Zn₁₃Rh(110) in C2/m, no. 12, outermost layer 2 Zn, subsurface Zn by r2SCAN meta-GGA -> work function 4.35 eV
DyTlSe₂ in R-3m, no. 166, dysprosium-on-thallium antisite, in the growth that favours it most by r2SCAN+rVV10 with HSE06 band edges (remark: further charges may be stable) -> ΔHf (EF = E_VBM + Eg/2) 1.64 eV
Mg2MoB6 in P6/mmm, (0001) surface, ending in Mg2Mo over 6 B by r2SCAN meta-GGA -> work function 4.41 eV
K2GeAs2 in Ibam, (110) surface, ending in K over As by r2SCAN+rVV10 -> surface energy γ 0.33 J/m^2